DFT results

We ran transition-state theory on optB88-vdW//r2SCAN+rVV10 on the reaction O-H* + Ru(EtCp)(dmpd) → O-Ru(EtCp)* + Hdmpd (Ru(EtCp)(dmpd) = (2,4-dimethylpentadienyl)(ethylcyclopentadienyl)ruthenium) at a full inhibitor layer of butylphosphonic acid (bound by BuPO3H2 + OH* → PC4H10O3* + H2O; 3.4 per nm²), less one molecule per cell, on amorphous SiO2 with 4.1 OH per 100 Å² of surface (at a gas pressure of 10 Pa, in a 1.45 nm² simulation cell) (remark: not checked against measurements; an unconfirmed saddle; one patch of a glass that a learned potential made; the slab has a lower form; with estimated vibrations) and found that its log10(net TOF / s⁻¹) at 150 °C, without competing reactions is -4.9, its log10(net TOF / s⁻¹) at 250 °C, without competing reactions is -4.1 and its log10(net TOF / s⁻¹) at 350 °C, without competing reactions is -3.7.